DFT results

Nb2N [P-31m], F trapped at a vacancy of Nb / r2SCAN+rVV10 on rescaled r2SCAN geometries (remark: not checked against measurements) / log10 of the vacancy-to-host-atom ratio at which half of the fluorine is trapped at 100 °C: -33.1 / log10 of the vacancy-to-host-atom ratio at which half of the fluorine is trapped at 400 °C: -18.6 / log10 of the vacancy-to-host-atom ratio at which half of the fluorine is trapped at 800 °C: -11.8
hexagonal CW [P-6m2, hexagonal], F bound to the W vacancy / r2SCAN+rVV10 on rescaled r2SCAN geometries (remark: not checked against measurements) / log10 of the vacancy-to-host-atom ratio at which half of the fluorine is trapped at 100 °C: -48.1 / log10 of the vacancy-to-host-atom ratio at which half of the fluorine is trapped at 400 °C: -27.1 / log10 of the vacancy-to-host-atom ratio at which half of the fluorine is trapped at 800 °C: -17.4